First-principles data

r2SCAN+rVV10 gives a B-on-Sb substitution (B_Sb) in BiSbTe3 [P2/m, No. 10] (ordered alloy) a Bader charge of the B atom (defect charge 0) of 0.00 e.